First-principles data

crystal & space group & system & method & remark & result \\
\hline
Ru2Al3 & I4/mmm & Cr migration by the vacancy mechanism, on Al's site, paired with a vacancy of Al & PBEsol on r2SCAN geometries & not checked against measurements; an upper bound; activation energies built on it missed their lab check & barrier to migration parallel to the (001) plane 0.94 eV; upper limit on the migration energy for diffusion in all three dimensions 3.86 eV; highest saddle-point energy for solute jumps, relative to the most stable solute–vacancy pair 0.94 eV \\
the reaction acac* → CH3CCHC(CH3)O* + O* on Al-terminated NiAl(100) & - & acac: acetylacetonate & r2SCAN+rVV10//rev-vdW-DF2 & not checked against measurements & reaction energy relative to isolated adsorbed species, without coadsorbate interactions -1.04 eV \\
pristine (0001) facet of β-phase Si$_3$N$_4$ & - & surface N atom (bonded to 2 Si, and to Hf of the adsorbate; 0.2 Å below the adsorbate-free surface's top heavy atom; one of 3 alike) beside intact adsorbed HfCp(NMe2)3, coverage 0.67 per nm² & r2SCAN+rVV10 & the surface is metastable, as it has a lower form; partly dissociated, with a bond stretched by over 18%; at best metastable, as a reacted form is lower & shortest N–Si bond length 1.70 Å; longest N–Si bond length 1.76 Å; N–Hf bond length to the adsorbate 2.44 Å \\
P diffusion into the Si-terminated IrSi(011) surface & - & axes b < a < c, 1.3 P atoms/nm², from its most stable site on the surface to that up to 2.15 Å deep & rev-vdW-DF2 & not checked against measurements; a lower route may have been missed; the saddle leads to a state with a displaced host atom & overall classical barrier height (ZPE excluded) 2.45 eV; ZPE(TS) − ZPE(IS) 0.01 eV; pre-exponential factor at 300 °C 2.6e+12 s⁻¹ \\
amorphous InGaZnO_x (In/Ga/Zn molar ratio 1/2/1) & - & O atom (bonded to 1 In and 2 Ga at 1.86 to 2.14 Å), defect-free, quenched sample 6 & r2SCAN with semicore states & such values missed their lab check; a learned potential made the glass & ¹⁷O QCC (C_Q) 5.45 MHz \\
Ga-Zn-O in the amorphous phase (Ga:Zn at. ratio 1:1) & - & Zn atom (bonded to 4 O at 1.95 to 2.05 Å) (the lower in coupling of 2 such), defect-free, quenched sample 5 & r2SCAN with semicore states & such values missed their lab check; a learned potential made the glass & ⁶⁷Zn quadrupole coupling C_Q (eQV_zz/h) 14.6 MHz \\
gaseous Al(NEt2) & - & name: (diethylamido)aluminium & binary-encounter-Bethe (BEB) theory on G0W0 levels//ωB97X-D3(BJ) & not checked against measurements & total cross section for ionization by electron impact at 70 eV 18.1 Å²; total cross section for ionization by electron impact at 100 eV 17.2 Å²; total cross section for ionization by electron impact at 200 eV 13.2 Å²; total cross section for ionization by electron impact at 500 eV 7.59 Å²; total cross section for ionization by electron impact at 1000 eV 4.56 Å² \\
indium phosphide & F$\bar{4}$3m, No. 216 & Fe on In's site at the In core of the 30° Shockley partial, Burgers vector 1/6⟨112⟩, line along ⟨110⟩, glide plane (111), core structure: glide set, with its core atoms paired along the line, one defect per 16.7 Å of line & r²SCAN & - & d$_{NN}$(Fe) at the dislocation core, q = +1 2.31 Å; Löwdin charge on Fe at the dislocation core in charge state +1 0.94 e; Hirshfeld-projected atomic moment of iron at the dislocation core for defect charge +1 3.36 μ_B; distance r from the core center, most stable site, charge state +1 0.8 Å; Voronoi excess volume, before segregation, of its most favourable core site at charge +1 5.0 % \\
Gd-doped antipolar orthorhombic Pbca HfO$_2$ with 6.25% Gd on the cation sites and 1.56% charge-compensating O vacancies on the O sites & - & clamped to the polar phase's (001) plane at -1% biaxial strain, in its own lowest orientation, one quasi-random Hf30Gd2O63 cell & r2SCAN+rVV10 & - & mean q$_B$(Gd) 2.21 e; mean q$_B$(Hf) 2.72 e; mean q$_B$(O) -1.37 e \\
zinc-blende GaAs & F-43m & Ga on As's site next to N on As's site, charge -2, Cs symmetry, local vibrational mode: the 3rd highest of 3 & r²SCAN & - & harmonic wavenumber shift Δν for ¹⁵N-for-¹⁴N substitution at the defect's nitrogen atom -13.0 cm⁻¹ \\
GeS$_2$ in the amorphous state & - & one N2 molecule, at one cell's lowest site, centred 3.32 Å from the nearest atom of the undisturbed glass, closest contact N to S 3.13 Å & r2SCAN+rVV10 & not checked against measurements; a learned potential made the glass & E(host + dissolved gas) − E(host) − E(free gas) -0.21 eV; E$_{sol}$(with ZPE) − E$_{sol}$(without ZPE) 0.03 eV \\
rutile tin dioxide & - & C replacing O (C$_\text{O}$), net spin 0 μB at charge +4 and 1 μB at charge +3, in a metastable form at charge +3 & HISS & it has rearranged away from the named sites; one charge is never the lowest (negative U); the same atoms are lower as another defect; an unsure charge correction; this method missed its lab check & (4+/3+) CTL above the VBM 3.17 eV; (4+/3+) CTL below the CBM 0.88 eV \\
Langmuir–Hinshelwood step NbBr$_5$* + H* → NbBr$_4$* + HBr* on H-precovered (9.8 H per nm²), Si-terminated NbSi$_2$(10$\bar{1}$2) & - & 1.53 nm² cell & RPBE//rev-vdW-DF2 & the surface itself rearranges; the layer rearranges into a higher form than its reference, and a lower one may exist; it may split as it lands; the barrier may be too high, as the path starts above the reactants' lowest state; the saddle has no imaginary mode on a rigid slab & energy barrier measured from the isolated adsorbed reactants 1.57 eV \\
pristine (111) facet of Ir & - & ordered monolayer of the phosphonic acid C11H25O3P (R-PO(OH)2 → RPO3H* + ½ H2, R = undecyl), 3.93 molecules per nm², 1 per cell & optB88-vdW on rev-vdW-DF2 geometries & this kind of calculation missed its lab check; such changes were mostly too negative; noisy by about 0.05 eV & overlayer-induced change in work function ΔW -2.00 eV \\
Al(CH$_3$)$_3$ on Cl-precovered Mo(321) (7.2 Cl/nm²) & - & 1.11 nm² cell & rev-vdW-DF2 & an adsorbed state may be short-lived & closest Al(ads)–Mo(surf) contact 2.85 Å; closest C(ads)–Mo(surf) contact 2.37 Å; closest H(ads)–Mo(surf) contact 2.12 Å; longest intra-adsorbate Al-C bond length 2.10 Å \\
4H-SiC & P63mc & Si on C's site next to Ti on Si's site, 4H polytype, charge -1, spin 1/2, on the quasi-cubic site of C and the quasi-cubic site of Si, about Cs symmetry & r2SCAN on HSE06 geometries & a mean over unlike nuclei or directions & combined contribution of all carbon atoms to the net spin magnetisation 0.18 electrons; combined contribution of all silicon atoms to the net spin magnetisation 0.26 electrons; combined contribution of all titanium atoms to the net spin magnetisation 0.56 electrons \\
aluminum nitride & - & Ti–Be defect pair (Ti$_\text{Al}$–Be$_\text{Al}$), charge +1, spin 1/2, about Cs symmetry, nucleus: Al with 4 N at 1.89 to 1.90 Å, 2.84 Å from the atom with the most spin & r2SCAN on HSE06 geometries & the isotropic part lacks core polarization & ²⁷Al isotropic hyperfine coupling constant 7.34 MHz; ²⁷Al anisotropic hyperfine constant b (A∥ = a + 2b) 0.39 MHz \\
bare Pt(111) & - & surface Pt atom (bonded to 9 Pt, and to O of the adsorbate; level with the adsorbate-free surface's top heavy atom) beside intact adsorbed EtOH, coverage 0.94 per nm² & RPBE ΔSCF on r2SCAN+rVV10 geometries & - & Pt 4f7/2 core-level binding energy (CLBE, Fermi-level reference, aligned to one measured peak) 70.92 eV; XPS chemical shift of Pt 4f7/2 from the substrate component -0.14 eV \\
MgO & Fm-3m & Sc on Mg's site, net spin 0 μB at charge +1 and 1 μB at charge 0 & DD-r2SCAN & - & configuration coordinate displacement ΔQ for the +1/0 transition 1.17 amu^½ Å; max. atomic displacement, +1/0 0.12 Å \\
Ga-Zn-O in the amorphous phase (Ga:Zn at. ratio 5:1) & - & O atom (neighbours Ga at 1.84 Å (which has 4 O), Zn at 2.04 Å (3 O), Zn at 2.06 Å (4 O), Zn at 2.10 Å (5 O); 2.65 Å from the defect) at an O vacancy (charge 0; the missing O was bonded to 1 Ga and 2 Zn; nearest metals Ga at 1.5 Å, Zn at 1.6 Å, Zn at 2.5 Å, Ga at 3.2 Å and Ga at 3.5 Å) & r²SCAN & not checked against measurements; a learned potential made the glass; with the core hole its sign may differ & initial-state O 1s core-level binding energy shift relative to the O average in the defect-free film 0.17 eV; initial-state chemical shift of the O 1s XPS binding energy from the same atom's defect-free value 0.50 eV \\
interstitial H near the interface of SiO2 on Si0.5Ge0.5(001) strained to Si & - & 0.6 Å into the amorphous SiO2 from interface 1, bonded to 2 Si at charge +1, bonded to 1 Si at charge -1, Fermi level at the VBM of Si0.5Ge0.5, against H2 molecules & HISS & one site in one model; not checked against measurements & E$_f$ (q = +1) 0.97 eV \\
CH3CH(CH2)CH3 adsorbed on Al-terminated γ-TiAl(110) precovered with 4.4 Al(CH3) per nm² & - & 1.37 nm² cell & rev-vdW-DF2 & this method missed its lab check on clean surfaces & formation energy ΔE$_f$ with respect to gaseous CH$_4$ and H$_2$ 2.41 eV; adsorption energy relative to that on the clean surface (positive = destabilized) 0.05 eV \\
α-cristobalite SiO$_2$(101) slab with 4.9 single Si–OH groups per square nanometer of surface & - & reaction O-H* + SiMe4 → O-SiMe3* + CH4 (first ligand exchange), 1.63 nm² cell & r2SCAN+rVV10 & - & highest occupied orbital energy E$_{HOMO}$ of the reacted slab (vacuum level at zero, any gaseous product desorbed) -7.39 eV; E$_{LUMO}$ − E$_{vac}$ of the slab after reaction, with any gaseous byproduct removed -1.37 eV; difference in surface-normal dipole per cell, reacted surface without any gaseous product minus the step's starting surface (positive towards the vacuum) 0.20 e Å \\
diamond cubic Si & Fd-3m & Au on Si's site next to Sb on Si's site, in its lowest form at each charge & DD-r2SCAN & - & relaxation volume in charge state -1 with the Fermi level at the valence band maximum 14.9 Å3; relaxation volume for q = -1, E$_F$ at the CBM 17.6 Å3; minimum dE_f/dε over defect orientations for biaxial tensile strain in the (001) plane, q = -1, E$_F$ at the VBM -159 meV/%; biaxial strain coefficient of the defect formation energy ((001) plane, tensile positive), highest value over all orientations, charge state -1, Fermi energy at the valence-band edge -95 meV/%; strain derivative of the defect formation energy for uniaxial stress along [110] (tensile strain positive), charge state -1, E$_F$ at the VBM, minimum over defect orientations -97 meV/%; maximum strain derivative of the defect formation energy over orientations, uniaxial tension along [110], charge state -1, Fermi level at the VBM -19 meV/% \\
near-interface V_O in the nitrided-SiO$_2$-on-Si(110) system & - & 3.4 Å into the amorphous SiO2 from interface 1, at a site bonded to 2 Si & HSE06 & one site in one model; one charge is only metastable; this method missed its lab check; includes rebonding & configuration coordinate displacement ΔQ for the +2/0 transition 12.6 amu^½ Å \\
hydroxyl-terminated monoclinic HfO$_2$ ($\bar{1}$11) (terminal OH: 2.3 nm⁻², bridging OH: 2.3 nm⁻², H$_2$O: 2.3 nm⁻²) & - & O atom (bonded to H and C, and to Hf of the surface; donating an H bond to O) of intact adsorbed iPrOH, coverage 0.76 per nm² & r2SCAN ΔSCF on r2SCAN+rVV10 geometries & its lab check passed, but had no case like this & E$_B$(O 1s) (adsorbate-free surface E$_{vac}$ = 0, calibrated to one experimental line) 538.02 eV; XPS chemical shift of O 1s from the substrate component 3.28 eV; initial-state term of ΔE$_B$(O 1s) relative to the substrate line 2.04 eV; core-hole screening contribution to the O 1s BE shift relative to the substrate signal 1.24 eV \\
In-Ga-O in the amorphous phase (In:Ga at. ratio 1:5) & - & O atom (bonded to 3 Ga; 3.19 Å from the defect) at an O vacancy (charge +2; the missing O was bonded to 3 Ga; nearest metals Ga at 1.9 Å, Ga at 1.9 Å, Ga at 2.0 Å, Ga at 3.5 Å and Ga at 3.6 Å) & r²SCAN & such values missed their lab check; a learned potential made the glass & ¹⁷O QCC (C_Q) 6.75 MHz; quadrupole asymmetry parameter η 0.32 \\
amorphous In-Ga-Zn oxide (In:Ga:Zn = 3:1:2) & - & O atom (neighbours Ga at 1.89 Å (which has 4 O), In at 2.10 Å (5 O), In at 2.18 Å (6 O), In at 2.33 Å (5 O); 2.7 Å from the defect) at interstitial H (charge -1; as H on metal; nearest metals In at 1.9 Å, In at 2.0 Å, Zn at 2.3 Å, Zn at 2.8 Å and In at 3.2 Å) & r²SCAN & not checked against measurements; a learned potential made the glass; usually not the lowest form at this charge; without the cell's charged background, about 0.2 eV higher per unit of positive charge; with the core hole its sign may differ & initial-state O 1s core-level binding energy shift relative to the O average in the defect-free film 0.15 eV; initial-state chemical shift of the O 1s XPS binding energy from the same atom's defect-free value -0.55 eV \\
interstitially incorporated B in amorphous Ta$_{75}$Si$_{25}$ & - & relaxed from the largest voids, mean over sites & PBEsol on r2SCAN geometries & the same calculation in r2SCAN missed its lab check; a learned potential made the glass; single hops understate the barrier to diffusion & energy barrier of the most facile single hop 1.39 eV; insertion energy at the transition state of the easiest hop, with respect to bulk B 0.65 eV \\
(0001) facet of LaF$_3$ & - & ligand transfer F* + HfCl4 → Cl* + HfFCl3, which hands Cl to a top La atom (originally bonded to 9 F), 1.33 nm² cell & transition-state theory on ωB97M-V//r2SCAN+rVV10 & r2SCAN+rVV10 missed its lab check on barriers; a higher saddle may lie on the way; a lower path may exist; the products lie above the transition state & log10 k$_{ads}$→TS (s⁻¹) at 150 °C, adsorbed state as reactant 5.9; log10 k$_{ads}$→TS (s⁻¹) at 250 °C, adsorbed state as reactant 7.3; log10 k$_{ads}$→TS (s⁻¹) at 350 °C, adsorbed state as reactant 8.1 \\
interstitially incorporated Ge in amorphous ZrO$_2$ & - & charge +4, Fermi level at mid-gap, mean over cells' lowest sites & PBEsol on r2SCAN geometries & not checked against measurements; a learned potential made the glass & E$_{sol}$ (ref. bulk Ge) -0.35 eV; insertion energy relative to an isolated Ge atom -4.50 eV \\
OH-terminated anatase TiO$_2$(001) with 4.7 terminal OH groups per nm² & - & reaction O-Ti(OtBu)3* + H2O → O-Ti(OH)(OtBu)2* + tBuOH (co-reactant's ligand exchange; following O-H* + Ti(OtBu)4 → O-Ti(OtBu)3* + tBuOH; the grafted Ti is bonded to one O and one OH of the surface), 1.28 nm² cell & rev-vdW-DF2//r2SCAN+rVV10 & not checked against measurements & ΔE$_{ads}$ before reaction (negative if bound) -0.61 eV; reaction energy from separated reactants to separated products 0.43 eV; ΔE$_{rxn}$ from the separated reactants to the separated products, at the most favourable site found 0.10 eV; product-complex energy relative to the separated reactants (products adsorbed, not yet desorbed) -0.15 eV; energy required to desorb the gaseous product 0.58 eV \\